Computed values

Q: What does a mean-field microkinetic model on RPBE//rev-vdW-DF2 (worse than guessing on published processes) give for thermal ALD cycle Ir(CH<sub>2</sub>CHCH<sub>2</sub>)<sub>3</sub>/purge/O<sub>3</sub>/purge/H<sub>2</sub>/purge for Ir growth on Ir(211) (doses: 10 Pa for 2 s then 100 Pa for 10 s then 100 Pa for 10 s, with 5 s purges) (remark: this model missed its lab check; every site acts as a step edge in the model; the precursor already loosens a ligand as it lands; the model has no sink for the precursor's carbon, so any that stays limits growth; etching, with solid C favoured; that may be false, as this functional puts deposition too far uphill; etching may be this functional's error)?
A: The net Ir atom uptake per ALD cycle at 200 °C is -5.8e+06 atoms/nm².